Computed values

rhombohedral W2VTaC3 (R3m)
functional: DFT-PBEsol
density of states within about 0.2 eV of the Fermi level: 0.452 states/eV per atom

monoclinic Ni7Fe3 (C2/m)
functional: DFT-PBEsol
density of states within about 0.2 eV of the Fermi level: 0.845 states/eV per atom
spin polarisation near the Fermi level: -61.32 %
largest spin moment on one atom: 2.827 μB